Computed values

Compound; Space group; Case; Functional; Remark; Result
Nb₂RuCo₃; No. 194; (101̄0) surface plane, t_film = 8.2 Å; HSE06; doubtful: it includes the strain energy of another functional's geometry; E_surf 2.23 J/m²
Mg₂TaN₃; No. 12; (010) surface plane, t_film = 9.2 Å; LDA; -; electron affinity χ 4.09 eV
VMnFeGa; No. 216; (110) surface plane, t_film = 8.0 Å; PBEsol; doubtful; E_surf 2.53 J/m²
manganese monogermanide (MnGe); No. 191; (101̄0) surface plane, t_film = 15.9 Å; LDA; -; work function Φ 4.14 eV
strontium dithionate (SrS₂O₆); No. 146; two-dimensional structure, layer number N = 1; r²SCAN; doubtful: it includes the strain energy of another functional's geometry; formation energy -1.90 eV atom⁻¹
Y4TeSe2; R-3m; -; r2SCAN+SOC; -; density of states within about 0.4 eV of the Fermi energy 0.570 states/eV per atom
Ta₂RuAl₃; No. 194; (101̄0) surface plane, t_film = 8.8 Å; PBEsol; -; work function Φ 4.11 eV
Mg₂YAg; No. 216; neutral interstitial carbon (Cᵢ), 32-site supercell; MS-PBEl; -; density of states within about 0.4 eV of the Fermi energy 0.505 states/eV per atom